Calculated properties

CAM-B3LYP run on PbSnSSe (R3m, no. 160), external pressure of 0.5 GPa (remark: doubtful: it relaxed to a cell whose proportions differ from the given one's by over 8%) finished: calculated band gap = 3.05 eV